Simulation summary

## Mg substituting for one Al atom in the top layer of Al/Ir-terminated IrAl(110)
r2SCAN+rVV10 on rescaled rev-vdW-DF2 geometries results
remark: the same calculation in rev-vdW-DF2 missed its lab check on pure metals
formation energy of substitutional Mg on the Al site (referenced to the elemental solids): 0.65 eV
energy of the impurity at this site relative to the same kind of site 4.4 Å deep (negative means more stable here): -0.15 eV

## V_Si near the Si3N4/Si(001) interface, 3.8 Å into the Si from interface 2, at a site bonded to 4 Si
HISS results
remark: one site in one model; a nearby site is lower; a lower state of another sort isn't counted; includes a wider rearrangement of the stack; not converged with the cell's size; the same calculation in HSE06 missed its lab check
Hubbard U of the defect level, U_eff, with q = +1 as the middle charge state: 0.42 eV

## am-InGaZnO4, In atom (neighbours O at 2.09, 2.10, 2.11, 2.11 and 2.18 Å; nearest metal In at 3.05 Å; 2.42 Å from the defect) at an O vacancy (charge +2; the missing O was bonded to 2 In, 1 Ga and 1 Zn; nearest metals Ga at 2.2 Å, Zn at 2.4 Å, In at 2.4 Å, In at 3.0 Å and Zn at 3.4 Å)
r2SCAN meta-GGA results
remark: not checked against measurements; a learned potential made the glass; without the cell's charged background, about 0.2 eV higher per unit of positive charge; with the core hole its sign may differ
initial-state ΔBE(In 1s) vs. the In mean in the defect-free film: 0.06 eV
initial-state In 1s core-level shift (CLS) from the same atom's binding energy in the pristine structure: 0.48 eV

## adsorbate-free Mo(110), surface Mo atom (bonded to 10 Mo, and to C of the adsorbate; level with the adsorbate-free surface's top heavy atom; one of 2 alike) beside intact adsorbed PhSH, coverage 0.89 per nm²
r2SCAN ΔSCF on r2SCAN+rVV10 geometries results
remark: its lab check passed, but had no case like this; at best metastable, as a reacted form is lower
Mo 3d5/2 core-level binding energy relative to E_F (calibrated against one experimental peak): 227.70 eV
Mo 3d5/2 chemical shift referenced to the substrate's own Mo 3d5/2 line: -0.19 eV
initial-state contribution to the Mo 3d5/2 core-level shift relative to the substrate peak: -0.08 eV
final-state contribution to the Mo 3d5/2 core-level shift relative to the substrate peak: -0.11 eV

## dissociative electron attachment to gas-phase RuF2 yielding F⁻ and RuF
PBE0-D3(BJ)//ωB97X-D3(BJ) results
remark: not checked against measurements
minimum energy thermochemically required for the reaction at 0 K: 1.93 eV

## gaseous P(NH2)⁺, doublet, cation of: amidophosphorus
ωB97X-D3(BJ) results
harmonic vibrational frequency of mode 1 of 6 (ascending order): 824 cm-1
harmonic vibrational frequency of mode 2 of 6 (ascending order): 858 cm-1
harmonic vibrational frequency of mode 3 of 6 (ascending order): 1087 cm-1
harmonic vibrational frequency of mode 4 of 6 (ascending order): 1594 cm-1
harmonic vibrational frequency of mode 5 of 6 (ascending order): 3446 cm-1
harmonic vibrational frequency of mode 6 of 6 (ascending order): 3533 cm-1

## amorphous Al2O3 with 7.2 OH per nm², reaction O-H* + MoCl5 → O-MoCl4* + HCl at a full inhibitor layer of (dimethylamino)dimethyl(octyl)silane (bound by SiMe2(nOct)(NMe2) + H* → SiC10H23* + C2H7N; 2.7 per nm²), less one molecule per cell,, 1.11 nm² cell
r2SCAN+rVV10 results
remark: not checked against measurements; energies may be too low, as the slab itself rearranged; one patch of a glass that a learned potential made; the slab has a lower form
transition-state energy referenced to the reactants at infinite separation: -0.10 eV
ΔE‡ (from the adsorbed state): 0.77 eV
ΔE‡ shift of the TS level by the inhibitor (inhibited − uninhibited, best site on each): 1.22 eV
reaction energy to the adsorbed products, relative to the separated reactants: -0.69 eV
ΔE_r for non-interacting reactants going to non-interacting products: -0.88 eV

## amorphous SiO2 with a surface OH concentration of 4.1 × 10¹⁴ cm⁻², etch step (*O)SiF3 + FNO(g) → *ONO + SiF4(g) (FNO breaking the last Si-O back bond; once the site has reacted with 2 HF), at the Si that starts bonded to F at 1.56, F at 1.57, F at 1.57 and O at 1.60 Å, whose 1.60 Å bond breaks, 1.45 nm² cell
transition-state theory on r2SCAN+rVV10 results
remark: this method missed its lab check on barriers; a lower path may exist; one patch of a glass that a learned potential made; one site of one small amorphous model; the products lie above the transition state; the surface is metastable, as it has a lower form
log base 10 of the number of barrier crossings per second per open site from the gas at 25 °C and 1 Torr: 2.1
log base 10 of the number of barrier crossings per second per open site from the gas at 250 °C and 1 Torr: 1.8
log base 10 of the number of barrier crossings per second per open site from the gas at 600 °C and 1 Torr: 1.9
log10(k/s⁻¹) for barrier crossing from the adsorbed state at 25 °C: 5.5
log10(k/s⁻¹) for barrier crossing from the adsorbed state at 250 °C: 8.0
log10(k/s⁻¹) for barrier crossing from the adsorbed state at 600 °C: 9.4

## F interstitial in amorphous Ga2O3, at a site where it rests at charge -1 as a fluoride ion, with F bonded to Ga at 2.05 Å, Ga at 2.05 Å, Fermi level at the conduction band minimum, against ½F2
HSE06 hybrid DFT results
remark: a learned potential made the glass; not checked against measurements; one site in one model
energy required to form the defect in charge state -1: -3.32 eV

## amorphous In-Ga-Zn oxide (In:Ga:Zn = 2:1:1), Ga atom (bonded to 4 O; 3.55 Å from the defect) at an O vacancy holding one H (charge +1; as H on metal; the missing O was bonded to 2 Ga and 1 Zn; nearest metals Ga at 1.8 Å, Zn at 1.9 Å, Ga at 2.6 Å, Ga at 2.7 Å and Ga at 3.7 Å)
r2SCAN meta-GGA results
remark: such values missed their lab check; a learned potential made the glass
⁷¹Ga quadrupole coupling C_Q (eQV_zz/h): 18.2 MHz
electric-field-gradient (EFG) asymmetry η: 0.89

## Al7BN8 [Cm], In_Al center, an ordered alloy, on the 4b site with 4 N neighbours at a mean 1.90 Å
HSE06 hybrid DFT results
closest indium–nitrogen distance, charge state -1: 2.09 Å
In displacement from the ideal lattice site, charge state -1: 0.14 Å
closest indium–nitrogen distance, charge state -2: 2.13 Å
In displacement from the ideal lattice site, charge state -2: 0.23 Å

## gaseous Sn(OH)3, name: trihydroxotin
binary-encounter-Bethe (BEB) theory on Hartree-Fock orbitals with an ωB97M-V threshold results
remark: not checked against measurements
electron-impact ionization rate constant (Maxwellian EEDF, T_e = 2 eV): 1.5e-16 m³/s
electron-impact ionization rate constant (Maxwellian EEDF, T_e = 3 eV): 1.2e-15 m³/s
electron-impact ionization rate constant (Maxwellian EEDF, T_e = 5 eV): 8.8e-15 m³/s
electron-impact ionization rate constant (Maxwellian EEDF, T_e = 10 eV): 5e-14 m³/s

## the gas-phase dissociative electron attachment e⁻ + n-C6H14 → CH3CH2CHCH2CH2CH3 + H⁻, parent molecule: hexane
CCSD(T)//ωB97X-D3(BJ) results
remark: not checked against measurements
minimum energy thermochemically required for the reaction at 0 K: 3.48 eV

## adsorbate-free Rh(111), C atom (bonded to 3 H and Al, and to Rh of the surface; one of 2 alike) of intact adsorbed AlMe3, coverage 1.01 per nm²
r2SCAN on r2SCAN+rVV10 geometries results
Bader effective charge of carbon in the ground state: -0.44 e
C Bader charge (core-hole state, incl. hole charge): -1.23 e
Bader electrons gained by the adsorbate upon core-hole creation (overestimates the charge transfer): 0.68

## breakup of the free negative ion HfOF2⁻ into HfOF⁻ and F fragments
ωB97M-V//ωB97X-D3(BJ) results
remark: not checked against measurements
dissociation energy (T = 0 K): 6.33 eV

## Br overlayer of adatoms on Al-terminated Al3Ta(110), 1.4 nm² cell
r2SCAN+rVV10//rev-vdW-DF2 results
remark: not checked against measurements; the surface itself rearranges; at best metastable in rev-vdW-DF2; may be far too high, as forms that rebuild the surface were set aside
mean formation energy per adsorbate at 9.3 per nm², against Br2(g): -1.84 eV

## perovskite SrHfO3:Ba (6 Ba_Sr per 8 f.u.), one quasi-random cell, stress-free, space group P2/m, pseudocubic axes a ≤ b ≤ c
DFT (PBEsol) results
remark: not checked against measurements; its symmetry isn't settled
lattice parameter a: 4.128 Å
cell length b: 4.129 Å
cell parameter along the c axis: 4.159 Å
unit-cell volume per formula unit (V/Z): 70.88 Å³
mean angle subtended at a shared anion by adjacent octahedral cations: 169.7 degrees

## bare Ru(0001), reaction MoO2Cl2 → MoOCl2* + O* (dissociative adsorption), 1.01 nm² cell
rev-vdW-DF2//r2SCAN+rVV10 results
remark: not checked against measurements; other bonds change too
reaction energy from separated reactants to product: -3.12 eV

## solid RhF6, molecular crystal, space group Pnma, 4 formula units per primitive cell, hypothetical packing copied from the Ir analogue
r2SCAN+rVV10//rev-vdW-DF2 results
remark: the same calculation in rev-vdW-DF2 missed its lab check on differences between like compounds; melting and decomposition are ignored
log10(p_vap/Pa) at -150 °C: -9.0
log10(p_vap/Pa) at -100 °C: -2.6
log10(p_vap/Pa) at -50 °C: 0.9
log10(p_vap/Pa) at 25 °C: 3.9
temperature at which the vapour pressure of the solid reaches 1 Torr: 248 K

## gas-phase formation of GaHF2 and Al(CH3)2F from GaF3 and AlH(CH3)2 via ligand exchange
PBE0-D3(BJ)//ωB97X-D3(BJ) results
remark: not checked against measurements
Δ_rH(298 K): -141.8 kJ/mol

## B2H6 adsorbed on bare W(110), coverage 0.88 per nm², intact
r2SCAN+rVV10 results
remark: this method missed its lab check; partly dissociated, with a bond stretched by over 18%; at best metastable, as a reacted form is lower in r2SCAN+rVV10
adsorption energy (negative if bound): -1.54 eV

## amorphous In-Ga-Zn oxide (In:Ga:Zn = 10:1:1), H atom (of a hydroxyl; nearest O at 1.033 and 1.49 Å; its O has Ga at 1.99 Å (which has 5 O), In at 2.23 Å (4 O), In at 2.33 Å (6 O)) at an O vacancy holding two H (charge +2; as one H on metal and a hydroxyl; the missing O was bonded to 3 In and 1 Zn; nearest metals In at 1.9 Å, In at 2.3 Å, Zn at 2.6 Å, In at 2.8 Å and In at 3.4 Å)
LAK on r2SCAN geometries results
remark: such values missed their lab check, which had only other elements; a learned potential made the glass
²H NMR quadrupolar coupling parameter C_Q: 0.121 MHz
electric-field-gradient (EFG) asymmetry η: 0.04

## amorphous HfO2 with 6.7 OH per nm², reaction Hf(NMe2)4 → HfC8H24N4(H)* (in which the surface's O-H bond parts, with what it took from the surface in brackets; Hf(NMe2)4 = tetrakis(dimethylamido)hafnium) at a full inhibitor layer of hexanethiol (bound by HexSH + OH* → C6H13S* + H2O; 4.2 per nm²), 1.19 nm² cell
ωB97M-V//r2SCAN+rVV10 results
remark: not checked against measurements; one patch of a glass that a learned potential made; other bonds change too
reaction energy to the adsorbed products, relative to the separated reactants: -0.79 eV

## amorphous In-Ga-Zn oxide (In:Ga:Zn = 1:3:6), O atom (bonded to 2 Ga and 2 Zn; to 2 Ga and 1 Zn without the defect; 3.43 Å from the defect) at an O vacancy (charge +2; the missing O was bonded to 1 Ga and 3 Zn; nearest metals Zn at 2.0 Å, Zn at 2.5 Å, Zn at 2.7 Å, Ga at 2.8 Å and Ga at 3.1 Å)
r2SCAN meta-GGA results
remark: not checked against measurements; a learned potential made the glass; includes a lasting rearrangement of the glass; without the cell's charged background, about 0.2 eV higher per unit of positive charge; with the core hole its sign may differ
initial-state ΔBE(O 1s) vs. the O mean in the defect-free film: 0.41 eV
initial-state O 1s core-level shift (CLS) from the same atom's binding energy in the pristine structure: 0.04 eV

## ZrCuGa [P63/mmc], r2SCAN structure
r2SCAN meta-GGA results
remark: the lattice has imaginary phonons at 295 K in one or more functionals
product of bulk resistivity and electron mean free path for current along a, with constant mean free path: 12.0 ×10⁻¹⁶ Ω m²
ρλ along the c axis at constant λ: 8.89 ×10⁻¹⁶ Ω m²
ρ×λ figure of merit (constant mean free path, from the isotropic average of the conductivity tensor): 10.7 ×10⁻¹⁶ Ω m²

## SiClI adsorbed at the Ni-terminated (100) face of δ-Ni2Si, with axes b < a < c
rev-vdW-DF2 results
remark: this method missed its lab check; an adsorbate has partly split
formation energy with HCl(g), SiH4(g), HI(g) and H2(g) as reference species: -3.49 eV

## one Al atom on free-standing monolayer 1H-MoS2 with one S vacancy in the upper face, at 2% biaxial tension, where it lands from below
r2SCAN+rVV10 results
remark: this method missed its lab check
height relative to the layer mid-plane (negative below): -3.24 Å

## Re2Al [I4/mmm], Al on Re's site
PBEsol + dilute-defect thermodynamics results
remark: not checked against measurements
effective formation energy at 300 °C in the stoichiometric crystal: 1.41 eV
effective formation energy at 300 °C with 0.2 at.% excess Al: 0.00 eV
effective formation energy at 300 °C with 0.2 at.% excess Re: 2.82 eV

## α-gallium nitride, H_i-V_Ga complex, charge 0, spin 1, about Cs symmetry, nucleus: Ga with 4 N at 1.93 to 1.95 Å, 1.93 Å from the atom with the most spin, mean of 2 alike, the higher in isotropic coupling's size of 2 such
HSE06 hybrid DFT results
C_Q(⁶⁹Ga): 11.4 MHz
EFG asymmetry (V_xx − V_yy)/V_zz: 0.16
Voronoi atomic spin population ρ: -0.005 electrons
s-orbital spin population in the atom's PAW sphere: -0.006 electrons
p-projected spin magnetization within the atom's PAW sphere: -0.011 electrons
d-projected spin magnetization within the atom's PAW sphere: 0.009 electrons

## germanium [Fd-3m], ordered alloy formed by replacing 1 out of every 8 Ge atoms with Si, neutral Ge7Si cell of symmetry P-43m
DFT (PBEsol) results
average lattice parameter a referred to the host unit cell: 5.639 Å

## a-Si3N4 with an areal density of 4.3 per nm² for NH2 and 4.3 per nm² for NH, reaction N-H* + AlCl3 → N-AlCl2* + HCl, 1.16 nm² cell
optB88-vdW//r2SCAN+rVV10 results
remark: not checked against measurements; its edge-sharing tetrahedra may be unusually reactive; one patch of a glass that a learned potential made; the slab has a lower form
ΔE_r for non-interacting reactants going to non-interacting products: -0.98 eV

## amorphous In-Ga-Zn oxide (In:Ga:Zn = 1:3:2), Ga atom (with a share of the trapped electrons; neighbours O at 1.85, 1.91 and 1.99 Å; nearest metal Zn at 2.33 Å; 3.67 Å from the defect) at interstitial H (charge -1; as a hydroxyl; nearest metals Ga at 2.5 Å, Zn at 2.5 Å, Ga at 2.6 Å, In at 3.0 Å and Zn at 3.4 Å)
HSE06 on r2SCAN geometries results
remark: such values missed their lab check; a learned potential made the glass; metals trap two of the electrons, and in HSE06 such forms are almost never as stable as charge +1
⁷¹Ga quadrupole coupling C_Q (eQV_zz/h): -31.4 MHz
electric-field-gradient (EFG) asymmetry η: 0.69